Relaxed structures from a DFT study of interstitial H near the interface of amorphous Al2O3 on monolayer WSe2

They can include metastable forms and reference structures, such as a clean host or a free molecule. Learned potentials proposed many of the starting structures, and made any amorphous part.

A periodic cell (Al64H9O100Se32W16, charge +1), relaxed in r2SCAN+rVV10:
221
Lattice="13.1978 0 0 0 11.4296 0 0 0 19.3007" pbc="T T T"
Se 4.082 0.984 1.538
Se 7.403 0.987 1.54
Se 4.085 6.659 1.524
Se 7.405 6.666 1.528
Se 2.424 9.548 1.528
Se 5.736 9.55 1.498
Se 9.054 9.552 1.532
Se 0.8 0.973 1.584
Se 10.695 0.978 1.591
Se 2.431 3.824 1.564
Se 5.742 3.819 1.553
Se 9.039 3.837 1.59
Se 12.332 3.862 1.629
Se 0.782 6.684 1.574
Se 10.697 6.701 1.587
Se 12.339 9.559 1.557
W 2.454 0.016 3.215
W 5.74 0.024 3.186
W 9.03 0.017 3.219
W 12.349 0.02 3.244
W 4.086 2.879 3.224
W 7.389 2.876 3.233
W 2.448 5.727 3.223
W 5.745 5.734 3.204
W 9.04 5.742 3.238
W 0.792 8.599 3.218
W 4.089 8.58 3.165
W 7.384 8.587 3.168
W 10.692 8.605 3.227
W 0.804 2.881 3.256
W 10.679 2.882 3.262
W 12.337 5.757 3.267
Se 5.723 9.536 4.821
Se 0.813 0.965 4.898
Se 4.105 0.965 4.879
Se 7.374 0.959 4.883
Se 10.676 0.958 4.905
Se 2.454 3.833 4.914
Se 5.734 3.837 4.888
Se 9.022 3.835 4.918
Se 12.342 3.836 4.929
Se 0.811 6.699 4.895
Se 4.102 6.694 4.863
Se 7.378 6.709 4.87
Se 10.678 6.713 4.914
Se 2.47 9.525 4.856
Se 9.007 9.529 4.853
Se 12.345 9.547 4.9
H 1.597 7.602 7.129
H 1.85 11.091 7.155
H 7.538 8.713 7.428
H 9.577 6.319 7.502
O 12.426 0.562 7.701
O 7.022 9.487 7.705
O 9.785 10.263 7.78
O 9.487 5.458 7.918
O 1.598 10.515 7.888
O 1.448 2.208 7.959
Al 10.702 0.391 8.058
O 6.883 6.103 8.101
O 1.469 7.583 8.089
O 9.16 1.125 8.164
O 11.691 3.215 8.343
O 7.005 3.39 8.28
O 4.377 7.567 8.329
Al 8.11 10.94 8.331
O 6.726 0.612 8.44
O 12.092 5.989 8.377
O 12.219 8.94 8.39
O 4.284 1.883 8.461
Al 13.01 2.159 8.47
O 4.297 4.7 8.483
Al 5.536 8.945 8.632
Al 13.083 10.54 8.615
Al 5.322 3.279 8.68
Al 5.339 6.133 8.744
Al 10.94 4.726 8.8
Al 7.968 4.918 8.764
Al 12.962 7.357 8.755
O 4.39 10.29 8.765
Al 8.157 2.244 9.012
Al 5.14 0.438 9.103
Al 10.625 9.407 9.075
Al 2.615 1.972 9.155
Al 2.834 7.34 9.213
O 9.274 3.635 9.419
Al 2.53 10.277 9.452
O 11.401 11.007 9.659
O 9.693 8.158 9.77
O 2.391 5.851 10.023
O 6.452 8.239 9.965
O 2.749 0.461 10.127
O 0.778 10.077 10.08
O 8.3 10.469 10.07
O 13.162 1.717 10.26
Al 3.615 4.555 10.252
O 2.973 8.708 10.336
O 2.438 3.165 10.488
O 5.179 3.5 10.495
O 0.22 7.404 10.502
O 7.603 4.944 10.619
O 10.59 5.445 10.616
O 5.036 6.053 10.554
O 7.815 1.756 10.656
O 5.13 0.698 10.849
Al 8.184 8.793 10.808
Al 9.212 4.283 11.145
Al 11.952 0.681 11.152
Al 1.02 5.951 11.215
Al 10.536 7.22 11.221
O 0.023 4.453 11.307
Al 8.592 0.205 11.435
Al 13.186 9.131 11.368
Al 0.856 2.796 11.533
Al 6.05 4.746 11.534
Al 5.762 7.631 11.51
O 10.242 0.862 11.64
Al 6.327 1.724 11.636
O 11.442 8.769 11.614
Al 3.522 0.624 11.781
O 8.874 7.394 11.819
O 10.429 3.391 12.099
Al 2.995 8.71 12.123
Al 11.646 4.701 12.168
O 6.823 8.912 12.206
O 12.564 10.75 12.288
O 9.138 9.995 12.391
O 7.167 0.43 12.592
O 6.523 3.266 12.634
O 1.915 6.199 12.647
O 6.411 6.276 12.639
O 4.363 7.749 12.648
O 1.287 8.866 12.604
O 3.618 10.375 12.576
O 1.818 0.931 12.652
O 12.489 1.777 12.673
O 11.477 6.44 12.666
O 4.173 1.887 12.928
O 4.4 4.766 13.011
Al 10.87 9.961 12.997
O 1.699 3.424 13.126
O 8.727 5.006 13.101
Al 8.093 6.619 13.116
Al 10.536 1.872 13.205
Al 0.253 0.464 13.525
Al 7.851 9.451 13.494
O 8.691 2.174 13.736
O 12.112 4.247 13.848
Al 2.579 5.079 13.823
Al 4.939 6.395 13.765
Al 5.118 3.176 13.914
Al 7.908 3.724 13.928
O 10.669 0.013 14.032
Al 2.631 1.972 13.979
Al 7.555 0.905 14.262
Al 11.67 7.014 14.301
Al 1.028 8.926 14.328
Al 3.714 10.459 14.326
Al 0.388 3.55 14.418
O 8.081 7.873 14.366
O 10.888 8.668 14.373
H 5.403 8.908 14.828
O 0.363 10.508 14.775
O 7.701 10.632 14.763
O 6.085 1.71 14.933
O 0.799 1.846 14.909
O 6.458 4.265 14.86
O 3.541 6.224 14.915
O 10.889 2.249 15.02
O 3.587 3.285 14.996
O 0.071 7.598 14.989
O 2.682 9.133 14.968
O 3.193 0.529 15.052
O 1.319 4.893 15.106
O 5.175 9.817 15.114
Al 11.096 4.005 15.332
O 5.857 7.057 15.292
O 10.965 5.881 15.49
Al 10.465 0.554 15.701
O 9.233 4.093 15.845
O 8.634 1.097 16.136
Al 7.553 7.579 16.086
Al 10.45 8.923 16.131
O 12.7 3.591 16.294
Al 4.493 6.586 16.327
O 9.716 10.43 16.538
Al 7.97 10.715 16.523
O 12.041 0.43 16.554
Al 0.024 1.791 16.648
Al 6.558 4.606 16.58
O 9.363 7.65 16.623
Al 0.045 10.531 16.607
Al 5.94 1.625 16.705
Al 9.548 5.857 16.686
Al 3.021 0.641 16.828
Al 3.587 3.601 16.76
Al 0.801 4.796 16.782
Al 0.031 7.766 16.817
Al 2.882 9.086 16.776
Al 8.78 2.686 16.878
O 7.669 5.925 16.856
O 7.058 9.08 16.922
O 12.022 9.058 16.914
O 4.83 4.939 17.023
Al 5.446 9.847 16.962
O 1.29 0.509 17.148
O 1.204 9.091 17.146
O 4.232 1.955 17.215
O 7.015 2.998 17.248
O 4.227 8.071 17.212
O 6.387 11.419 17.185
O 3.776 10.535 17.291
O 2.035 3.77 17.463
O 0.253 6.245 17.527
O 10.016 2.615 18.099
O 10.334 5.235 18.128
H 11.549 2.181 18.33
H 10.212 3.566 18.317
H 11.203 5.608 18.317
O 12.559 2.074 18.401
H 12.869 2.833 18.921

A periodic cell (Al64H9O100Se32W16, charge +1), relaxed in r2SCAN+rVV10:
221
Lattice="13.1978 0 0 0 11.4296 0 0 0 19.3007" pbc="T T T"
Se 4.049 0.919 1.543
Se 7.365 0.926 1.543
Se 4.054 6.607 1.522
Se 7.369 6.615 1.537
Se 2.394 9.489 1.533
Se 5.705 9.489 1.513
Se 9.016 9.492 1.541
Se 0.766 0.908 1.596
Se 10.662 0.924 1.589
Se 2.395 3.765 1.561
Se 5.706 3.763 1.553
Se 9.004 3.781 1.588
Se 12.291 3.812 1.639
Se 0.745 6.629 1.576
Se 10.659 6.646 1.59
Se 12.301 9.502 1.565
W 4.051 2.819 3.223
W 7.354 2.819 3.232
W 2.419 5.67 3.217
W 5.708 5.676 3.206
W 9.003 5.685 3.242
W 0.759 8.545 3.221
W 4.057 8.52 3.175
W 7.35 8.53 3.186
W 10.654 8.548 3.236
W 2.422 11.384 3.223
W 5.706 11.394 3.196
W 8.995 11.39 3.222
W 0.767 2.825 3.258
W 10.642 2.826 3.265
W 12.298 5.702 3.272
W 12.309 11.391 3.251
Se 5.689 9.478 4.84
Se 0.777 0.909 4.898
Se 4.07 0.91 4.885
Se 7.341 0.905 4.887
Se 10.635 0.903 4.909
Se 2.42 3.778 4.91
Se 5.699 3.778 4.889
Se 8.984 3.778 4.919
Se 12.305 3.779 4.932
Se 0.782 6.639 4.886
Se 4.067 6.631 4.865
Se 7.34 6.646 4.879
Se 10.639 6.655 4.921
Se 2.437 9.465 4.864
Se 8.972 9.477 4.867
Se 12.31 9.488 4.908
H 1.323 7.413 7.023
H 1.626 11.144 7.055
H 9.556 6.226 7.407
O 12.337 0.578 7.704
H 7.454 8.53 7.735
O 6.956 9.363 7.806
O 9.694 10.248 7.812
O 1.439 10.538 7.784
O 1.39 2.246 7.914
O 9.453 5.44 7.949
O 1.292 7.595 7.981
Al 10.621 0.385 8.071
O 4.215 7.481 8.137
O 9.101 1.131 8.238
O 6.829 6.129 8.176
O 6.616 0.493 8.346
O 7.106 3.391 8.303
O 4.272 1.916 8.4
O 11.637 3.224 8.367
O 12.039 5.977 8.41
O 12.115 8.922 8.442
Al 8.015 10.894 8.393
Al 12.962 2.174 8.461
O 4.4 4.685 8.548
Al 5.311 8.918 8.474
O 4.234 10.308 8.581
Al 12.974 10.537 8.598
Al 5.405 3.252 8.667
Al 7.935 4.973 8.811
Al 12.881 7.349 8.809
Al 10.899 4.729 8.86
Al 5.326 6.274 8.94
Al 5.051 0.412 9.014
Al 2.698 7.33 9.02
Al 2.598 2.007 9.069
Al 8.275 2.34 9.126
Al 10.539 9.418 9.111
Al 2.435 10.321 9.282
O 9.327 3.709 9.571
O 11.339 11.012 9.671
O 5.918 8.016 9.847
O 2.317 5.834 9.853
O 2.717 0.477 10.016
O 9.71 8.222 10.013
O 0.718 10.115 10.038
O 2.837 8.739 10.119
O 8.305 10.503 10.133
O 13.165 1.744 10.241
Al 3.568 4.542 10.179
O 2.472 3.135 10.471
O 5.374 3.276 10.488
O 0.237 7.399 10.54
O 7.775 1.723 10.684
O 7.589 5.027 10.652
O 10.601 5.551 10.703
O 4.791 5.82 10.705
O 5.114 0.597 10.776
Al 11.968 0.716 11.127
Al 1.144 5.954 11.205
Al 8.569 9.055 11.236
Al 9.227 4.428 11.273
Al 8.663 0.317 11.447
O 0.127 4.492 11.362
Al 10.596 7.253 11.398
Al 13.172 9.179 11.367
Al 6.189 1.803 11.545
Al 6.043 4.649 11.544
Al 5.821 7.871 11.529
O 10.293 1.049 11.607
Al 0.883 2.752 11.577
Al 3.504 0.677 11.671
O 11.487 8.799 11.76
Al 2.927 8.933 11.867
O 6.909 9.076 12.143
O 10.492 3.533 12.191
Al 11.757 4.766 12.214
O 9.004 7.55 12.194
O 12.612 10.821 12.25
O 4.279 7.978 12.351
O 9.252 10.236 12.382
O 2.38 5.996 12.504
O 6.26 6.408 12.528
O 1.303 8.823 12.548
O 3.567 10.467 12.463
O 1.821 1.006 12.563
O 7.071 0.431 12.678
O 12.566 1.866 12.664
O 6.63 3.252 12.66
O 11.616 6.482 12.73
O 4.449 4.478 12.799
Al 4.251 6.273 12.797
O 4.268 1.825 12.883
O 8.67 5.076 13.055
Al 7.92 6.634 13.145
Al 10.885 10.019 13.088
Al 10.638 1.98 13.193
O 1.766 3.411 13.156
Al 0.258 0.5 13.513
Al 6.86 10.224 13.461
O 8.788 2.238 13.663
Al 5.24 3.164 13.898
O 12.256 4.317 13.878
Al 2.768 4.801 13.916
O 10.879 0.121 14.047
Al 2.699 1.906 13.95
Al 8.003 3.789 14.004
Al 3.819 10.393 14.218
Al 7.716 1.057 14.345
Al 1.114 8.945 14.296
Al 11.711 7.094 14.351
O 10.88 8.713 14.431
Al 0.486 3.572 14.481
O 3.94 6.146 14.562
H 6.475 7.528 14.593
O 7.449 7.5 14.644
O 5.477 9.977 14.613
O 0.45 10.534 14.721
O 7.912 10.761 14.742
O 6.185 1.826 14.922
O 0.934 1.859 14.918
O 3.635 3.285 14.942
O 6.528 4.355 14.871
O 2.801 9.07 14.851
O 3.276 0.457 14.972
O 10.955 2.351 15.006
O 0.137 7.639 14.978
O 1.486 4.939 15.138
Al 11.208 4.075 15.334
O 10.971 5.914 15.463
Al 10.654 0.672 15.716
O 9.207 4.145 15.769
O 8.729 1.223 16.102
Al 4.336 6.515 16.23
Al 10.48 8.997 16.182
O 12.808 3.639 16.267
O 5.594 7.79 16.406
Al 7.517 7.646 16.515
Al 5.714 9.76 16.497
Al 8.144 10.877 16.517
O 12.236 0.558 16.556
Al 6.553 4.62 16.608
Al 9.554 5.882 16.644
O 9.368 7.679 16.588
Al 0.147 10.585 16.571
O 9.891 10.586 16.559
Al 5.996 1.663 16.681
Al 0.317 1.869 16.719
Al 2.883 8.83 16.672
Al 3.195 0.42 16.752
Al 3.588 3.496 16.751
Al 0.882 4.863 16.804
Al 0.118 7.81 16.83
Al 8.83 2.781 16.901
O 4.796 4.857 16.935
O 12.072 9.081 16.917
O 6.439 0.03 16.991
O 7.667 5.919 17.008
O 7.39 9.319 17.005
O 3.99 10.205 17.009
O 1.485 0.479 17.146
O 3.007 7.185 17.065
O 1.241 9.204 17.057
O 4.268 1.858 17.155
O 7.055 3.024 17.276
O 1.982 3.594 17.389
O 0.135 6.243 17.506
O 10.125 2.68 18.048
O 10.405 5.277 18.057
H 11.304 5.631 18.141
H 11.753 2.226 18.324
H 10.331 3.624 18.285
O 12.75 2.152 18.421
H 13.027 2.902 18.971

A periodic cell (Al64H9O100Se32W16, charge +1), relaxed in r2SCAN+rVV10:
221
Lattice="13.1978 0 0 0 11.4296 0 0 0 19.3007" pbc="T T T"
Se 4.015 6.625 1.539
Se 2.355 9.51 1.547
Se 5.666 9.513 1.526
Se 0.73 0.929 1.611
Se 4.011 0.943 1.559
Se 10.624 0.948 1.611
Se 7.329 0.951 1.565
Se 2.357 3.787 1.578
Se 5.669 3.784 1.573
Se 8.964 3.806 1.616
Se 0.704 6.649 1.592
Se 7.332 6.633 1.553
Se 10.621 6.673 1.623
Se 8.98 9.518 1.559
Se 12.263 9.525 1.58
Se 12.252 3.83 1.651
W 4.012 2.841 3.241
W 2.377 5.691 3.234
W 5.669 5.698 3.224
W 4.018 8.541 3.187
W 0.72 8.565 3.236
W 7.31 8.552 3.198
W 2.385 11.406 3.237
W 5.668 11.416 3.212
W 8.958 11.413 3.242
W 0.729 2.847 3.273
W 7.315 2.842 3.256
W 10.606 2.849 3.286
W 8.963 5.709 3.266
W 12.263 5.721 3.292
W 10.618 8.576 3.257
W 12.275 11.414 3.267
Se 0.744 0.931 4.913
Se 4.032 0.931 4.901
Se 7.301 0.926 4.906
Se 10.603 0.924 4.928
Se 2.38 3.8 4.928
Se 5.658 3.801 4.909
Se 8.947 3.8 4.942
Se 0.743 6.661 4.908
Se 4.026 6.654 4.881
Se 7.299 6.672 4.896
Se 10.605 6.681 4.939
Se 2.399 9.485 4.876
Se 5.648 9.499 4.851
Se 8.93 9.497 4.881
Se 12.277 9.513 4.923
Se 12.27 3.8 4.951
H 1.477 7.574 7.053
H 1.759 11.141 7.12
H 9.582 6.269 7.416
H 7.47 8.559 7.644
O 12.382 0.577 7.681
O 6.981 9.391 7.765
O 9.734 10.262 7.76
O 1.521 10.54 7.837
O 1.427 2.226 7.939
O 9.484 5.456 7.918
Al 10.659 0.398 8.021
O 1.374 7.616 8.018
O 6.883 6.133 8.12
O 9.123 1.123 8.186
O 4.252 7.518 8.161
O 11.668 3.214 8.338
O 7.061 3.403 8.267
O 12.171 8.955 8.35
Al 8.056 10.893 8.344
O 6.656 0.504 8.36
O 4.285 1.918 8.414
O 12.07 5.987 8.351
Al 12.991 2.163 8.452
O 4.384 4.728 8.528
Al 5.36 8.941 8.508
O 4.26 10.308 8.633
Al 13.035 10.553 8.589
Al 5.37 3.289 8.66
Al 12.906 7.375 8.723
Al 10.935 4.728 8.803
Al 7.963 4.959 8.77
Al 5.375 6.279 8.861
Al 5.078 0.418 9.013
Al 8.236 2.319 9.029
Al 10.599 9.428 9.038
Al 2.621 1.998 9.111
Al 2.759 7.334 9.091
Al 2.473 10.288 9.381
O 9.311 3.687 9.47
O 11.369 11.015 9.642
O 6.026 8.058 9.845
O 2.343 5.849 9.917
O 9.765 8.189 9.864
O 0.739 10.081 10.045
O 2.713 0.47 10.071
O 8.349 10.468 10.097
O 13.156 1.716 10.238
Al 3.62 4.594 10.213
O 2.912 8.695 10.245
O 2.474 3.178 10.46
O 5.299 3.364 10.5
O 0.153 7.407 10.477
O 7.765 1.771 10.612
O 7.615 4.996 10.638
O 10.632 5.47 10.644
O 4.961 5.921 10.627
O 5.101 0.622 10.763
Al 8.501 8.911 11.044
Al 11.947 0.691 11.138
Al 1.005 5.948 11.14
Al 9.233 4.365 11.185
O 0.039 4.432 11.268
Al 10.665 7.213 11.279
Al 8.555 0.294 11.397
Al 13.19 9.157 11.368
Al 6.189 1.805 11.508
Al 0.88 2.785 11.5
Al 6.052 4.718 11.535
Al 5.764 7.652 11.497
O 10.229 0.888 11.647
Al 3.523 0.582 11.721
O 11.467 8.797 11.694
O 9.035 7.414 11.956
Al 2.995 8.71 12.029
O 10.424 3.422 12.13
O 6.921 8.895 12.08
Al 11.696 4.688 12.171
O 12.591 10.782 12.267
O 7.092 0.447 12.516
O 1.954 6.16 12.547
O 9.124 10.02 12.462
O 3.639 10.345 12.514
O 1.851 0.921 12.612
O 6.567 3.268 12.639
O 6.419 6.313 12.647
O 4.355 7.754 12.6
O 1.307 8.856 12.574
O 12.522 1.8 12.658
O 11.627 6.436 12.667
O 4.243 1.861 12.853
O 4.439 4.707 12.944
Al 10.897 9.979 13.046
O 1.732 3.4 13.09
O 8.736 5.05 13.135
Al 10.566 1.888 13.215
Al 8.096 6.672 13.163
Al 0.285 0.467 13.501
Al 7.704 9.553 13.534
Al 2.551 5.025 13.734
Al 4.878 6.358 13.655
O 8.699 2.179 13.78
O 12.163 4.247 13.839
Al 2.687 1.916 13.944
Al 5.136 3.177 13.884
Al 7.902 3.737 13.894
O 10.754 0.047 14.043
Al 7.477 0.966 14.134
Al 11.779 7.028 14.299
Al 1.117 8.944 14.313
Al 3.868 10.361 14.272
Al 0.421 3.511 14.399
O 7.976 7.963 14.399
O 10.956 8.663 14.378
O 0.428 10.518 14.747
O 6.488 4.352 14.839
O 3.552 6.115 14.81
O 7.793 10.795 14.776
O 0.882 1.831 14.892
O 6.119 1.803 14.927
O 2.774 9.092 14.943
O 3.294 0.46 14.981
O 10.937 2.289 14.992
O 3.618 3.225 14.955
O 0.165 7.62 14.987
O 5.34 9.755 14.981
O 1.341 4.878 15.059
H 5.498 8.184 15.114
Al 11.161 4.029 15.333
O 5.712 7.2 15.313
O 11.044 5.912 15.479
Al 10.578 0.616 15.72
O 9.342 4.15 15.935
Al 10.565 8.944 16.123
Al 7.697 7.709 16.17
O 8.864 1.166 16.347
O 12.753 3.587 16.273
Al 4.335 6.46 16.313
O 9.846 10.448 16.495
Al 8.153 10.885 16.538
O 12.162 0.483 16.558
Al 6.619 4.657 16.561
O 9.455 7.691 16.622
Al 0.143 10.558 16.588
Al 6.031 1.75 16.702
Al 0.175 1.82 16.673
Al 3.607 3.534 16.716
Al 0.84 4.806 16.743
Al 9.63 5.892 16.674
Al 5.649 10.112 16.683
Al 3.143 0.564 16.757
O 7.69 6.019 16.791
Al 0.141 7.8 16.818
Al 2.96 9.017 16.765
O 12.114 9.075 16.918
O 7.163 9.215 16.922
Al 8.921 2.769 17.003
O 4.859 4.865 16.957
O 6.54 0.148 17.141
O 1.424 0.511 17.127
O 1.279 9.163 17.115
O 4.299 1.924 17.184
O 3.948 10.447 17.207
O 7.117 3.084 17.257
O 3.813 7.677 17.345
O 2.047 3.715 17.397
O 0.328 6.259 17.498
O 10.185 2.771 18.202
O 10.381 5.377 18.168
O 12.717 2.13 18.415
H 11.712 2.305 18.367
H 10.362 3.729 18.399
H 11.223 5.794 18.382
H 13.095 2.844 18.949

A periodic cell (Al64H9O100Se32W16, charge +1), relaxed in r2SCAN+rVV10:
221
Lattice="13.1978 0 0 0 11.4296 0 0 0 19.3007" pbc="T T T"
Se 4.05 1.055 1.506
Se 7.37 1.063 1.508
Se 2.395 3.902 1.522
Se 5.711 3.899 1.517
Se 4.06 6.743 1.484
Se 7.373 6.75 1.501
Se 0.744 6.767 1.536
Se 2.396 9.626 1.496
Se 5.71 9.627 1.472
Se 9.021 9.629 1.507
Se 12.301 9.639 1.532
Se 0.765 1.043 1.56
Se 10.665 1.057 1.56
Se 9.005 3.919 1.563
Se 12.291 3.94 1.598
Se 10.659 6.784 1.56
W 4.062 8.657 3.135
W 7.352 8.668 3.147
W 2.423 0.093 3.186
W 5.708 0.101 3.157
W 8.998 0.096 3.189
W 12.313 0.097 3.22
W 0.766 2.959 3.221
W 4.054 2.955 3.184
W 7.353 2.954 3.2
W 10.645 2.958 3.233
W 2.42 5.809 3.177
W 5.71 5.813 3.171
W 9.005 5.823 3.212
W 12.301 5.834 3.234
W 0.759 8.681 3.185
W 10.656 8.685 3.206
Se 4.073 1.046 4.846
Se 0.784 6.776 4.849
Se 4.069 6.77 4.827
Se 7.34 6.786 4.844
Se 2.442 9.602 4.821
Se 5.692 9.618 4.8
Se 8.97 9.614 4.831
Se 0.78 1.045 4.869
Se 7.34 1.04 4.852
Se 10.639 1.035 4.881
Se 2.422 3.915 4.869
Se 5.698 3.914 4.854
Se 8.985 3.91 4.885
Se 12.309 3.914 4.897
Se 10.645 6.79 4.888
Se 12.315 9.624 4.875
H 1.699 10.971 7.022
H 1.408 7.371 7.061
H 9.604 6.199 7.339
O 12.332 0.509 7.686
H 7.418 8.494 7.674
O 6.925 9.329 7.755
O 9.672 10.19 7.799
O 1.457 10.455 7.8
O 9.486 5.415 7.882
Al 10.606 0.32 8.03
O 1.39 2.193 7.966
O 1.329 7.504 8.023
O 6.848 6.098 8.107
O 9.091 1.078 8.193
O 4.207 7.462 8.171
O 6.604 0.462 8.296
O 11.641 3.165 8.297
O 7.078 3.377 8.275
O 4.252 1.893 8.403
Al 12.949 2.105 8.443
O 12.06 5.921 8.376
O 12.095 8.874 8.396
Al 7.989 10.839 8.362
O 4.355 4.673 8.514
Al 5.308 8.902 8.5
Al 5.37 3.24 8.624
O 4.214 10.279 8.589
Al 12.977 10.469 8.562
Al 7.969 4.947 8.726
Al 10.918 4.671 8.793
Al 5.338 6.229 8.85
Al 12.873 7.313 8.768
Al 5.045 0.382 8.979
Al 2.596 1.965 9.122
Al 8.266 2.305 9.053
Al 2.715 7.296 9.106
Al 10.52 9.36 9.099
Al 2.428 10.274 9.33
O 9.345 3.667 9.487
O 11.31 10.959 9.647
O 5.968 8.027 9.85
O 2.385 5.846 10.047
O 9.665 8.17 9.979
O 0.694 10.06 10.022
O 2.687 0.432 10.061
O 8.225 10.437 10.109
Al 3.628 4.528 10.21
O 2.866 8.704 10.19
O 13.091 1.699 10.252
O 2.453 3.138 10.498
O 5.313 3.318 10.471
O 0.188 7.384 10.501
O 7.752 1.757 10.618
O 7.68 5.027 10.583
O 4.975 5.809 10.629
O 5.085 0.589 10.726
O 10.608 5.496 10.674
Al 11.901 0.62 11.081
O 0.037 4.43 11.246
Al 9.257 4.374 11.207
Al 1.008 5.944 11.223
Al 8.458 8.964 11.214
Al 8.54 0.239 11.421
Al 6.178 4.666 11.415
Al 10.571 7.231 11.356
Al 13.172 9.13 11.367
Al 6.163 1.765 11.507
Al 0.822 2.774 11.498
Al 5.756 7.644 11.493
O 10.227 0.967 11.59
Al 3.535 0.532 11.711
O 11.46 8.786 11.711
Al 2.983 8.771 11.955
O 8.989 7.457 12.148
O 10.457 3.457 12.176
Al 11.709 4.749 12.167
O 6.843 8.875 12.204
O 12.588 10.789 12.222
O 4.243 7.668 12.442
O 9.175 10.131 12.373
O 7.043 0.462 12.511
O 3.723 10.296 12.491
O 1.896 0.772 12.623
O 6.488 3.296 12.627
O 6.34 6.238 12.611
O 1.32 8.829 12.555
O 12.662 1.832 12.719
O 1.808 6.066 12.748
O 11.605 6.473 12.67
O 4.224 1.812 12.836
O 4.126 4.642 13.146
O 8.646 5.029 13.128
Al 10.822 9.964 13.074
Al 10.456 1.877 13.172
O 1.556 3.27 13.229
Al 7.986 6.657 13.285
Al 4.726 6.271 13.439
Al 0.353 0.281 13.477
Al 2.38 4.758 13.714
O 8.691 2.175 13.762
O 12.276 4.378 13.811
Al 5.091 3.087 13.924
Al 7.841 3.717 13.928
Al 7.116 9.437 13.894
O 10.812 0.105 14.001
Al 2.659 1.73 14.001
Al 7.5 0.906 14.121
Al 13.071 2.863 14.204
Al 11.767 7.053 14.301
Al 1.195 8.81 14.322
Al 3.974 10.226 14.258
O 10.935 8.669 14.409
O 7.622 7.814 14.6
O 0.453 10.365 14.716
O 7.952 10.768 14.734
O 11.163 2.355 14.823
O 5.584 9.812 14.797
O 0.92 1.569 14.902
O 6.135 1.752 14.893
O 6.416 4.279 14.861
O 2.893 8.917 14.881
O 3.337 0.268 14.987
O 3.59 2.955 14.999
O 0.193 7.509 14.972
O 4.661 6.574 15.085
Al 11.193 4.138 15.272
O 10.999 5.94 15.448
O 2.224 5.176 15.494
Al 10.734 0.622 15.712
O 9.383 4.105 15.867
O 12.879 3.583 16.032
H 5.332 7.525 16.029
Al 10.571 8.911 16.184
O 9.002 1.214 16.278
Al 3.648 5.953 16.315
O 12.317 0.513 16.545
Al 7.635 7.724 16.477
O 10.033 10.512 16.472
Al 8.312 10.943 16.512
Al 6.439 4.642 16.581
Al 0.203 10.49 16.565
Al 6.03 1.654 16.673
Al 3.499 3.186 16.744
Al 0.912 4.691 16.665
Al 9.582 5.851 16.656
O 9.454 7.637 16.658
Al 3.013 8.738 16.737
Al 5.872 9.825 16.696
Al 3.251 0.258 16.771
Al 0.472 1.803 16.776
O 7.656 5.912 16.828
Al 0.196 7.689 16.821
O 5.803 7.981 16.78
O 12.156 8.966 16.935
O 6.581 0.079 17.042
Al 8.889 2.79 16.99
O 4.627 4.574 17
O 1.326 9.088 17.001
O 7.616 9.405 17.048
O 4.079 10.132 17.113
O 1.544 0.337 17.18
O 4.304 1.672 17.226
O 7.076 3.045 17.216
O 1.822 3.213 17.262
O 0.246 6.081 17.429
O 3.119 7.165 17.355
O 10.431 5.346 18.115
O 10.154 2.78 18.189
H 11.323 5.708 18.197
O 12.708 2.219 18.347
H 11.697 2.306 18.264
H 10.355 3.738 18.376
H 12.994 2.942 18.926
